First-principles data

With DD-PBE0 on HSE06 geometries, we obtain for interstitial W in wurtzite gallium mononitride (P63mc, no. 186) (charge +3, spin 1/2, about Cs symmetry, nucleus: Ga with 4 N at 1.91 to 2.02 Å, 2.91 Å from the atom with the most spin) (remark: the isotropic part lacks core polarization) an isotropic hyperfine parameter a(⁶⁹Ga) of 17.0 MHz and an anisotropic part (A∥ − a_iso)/2 of the ⁶⁹Ga hyperfine interaction of 0.73 MHz.